DFT results

## MgCd₂HgSe₄ (Pmm2)
DFT (PBEsol) results
θD^el: 179.1 K

## Al2NP (Pmn21)
DFT (PBEsol) results
remark: without LO-TO splitting
highest-frequency Γ mode without LO–TO splitting: 618 1/cm

## Ba₂HfOS₃ (Immm)
DFT (PBEsol) results
frequency of the lowest Γ-point optical mode (negative values denote imaginary frequencies): -45.57 1/cm

## Co4P4Se3S (R3)
LDA+U results
K0: 169 GPa

## LiSrSb (P4/nmm), fixed LiBaSb cell
hybrid DFT (HSE06) results
calculated Eg: 1.46 eV

## BaZnSi (P6₃/mmc)
DFT (PBEsol) results
e-ph resistivity at 300 K (I ∥ ab): 54.20 micro-ohm cm
ρph(300 K) along c: 149.5 micro-ohm cm
electron-phonon coupling constant λ: 0.302
300 K electron mean free path: 6.525 nm

## Li4AgAu3O4 (C2/m)
SevenNet-l3i5 (machine-learned potential) results
polycrystalline shear modulus in the Voigt-Reuss-Hill approximation: 20.77 GPa
VRH Young's modulus: 56.30 GPa
ν_VRH: 0.355
polycrystalline longitudinal sound velocity: 3.334 km/s
transverse sound velocity vt of the polycrystalline aggregate: 1.579 km/s
θD^el: 224.2 K

## HfInSe₂ (R3̄m)
DFT (r2SCAN) results
unit cell dimension a: 3.682 Å
cell parameter along the c axis: 28.31 Å
theoretical density: 6.761 g/cc
nearest-neighbor distance averaged over all atoms: 2.776 Å